{"compound": "monoclinic RbHgBr3", "space_group": "C2/m", "system": "(0 0 1) slab, slab thickness = 20.4 Å", "method": "r²SCAN", "conduction band minimum below the vacuum level [eV]": 3.89}
{"compound": "SrCa2Ga2", "space_group": "I4/mmm", "system": "(100) surface, 12.1 Å film", "method": "vdW-DF", "remark": "doubtful: it includes the strain energy of another functional's geometry", "γ_surf [J m-2]": 0.70}
{"compound": "HfWO4", "space_group": "I41md", "method": "r2SCAN+D3(BJ)-ATM", "formation energy per atom [eV atom⁻¹]": -2.77}
{"compound": "hexagonal Sr3MnN3", "space_group": "P63/m", "system": "(0001) slab, slab thickness = 10.4 Å", "method": "HISS", "net spin moment [μ_B/atom]": 0.14}